bare, unpassivated (110) RuAl, S atom (bonded to 2 Ru and Al of the surface) of reacted H2S (split into S (on Al and Ru) and 2 × H (on Ru)), surface coverage 1.00 nm⁻² / r2SCAN+rVV10 (remark: other products may be lower) / S–Ru(surf) bond length: 2.29 Å / S–Al(surf) bond length: 2.37 Å / height relative to the topmost heavy atom of the surface before adsorption: 1.8 Å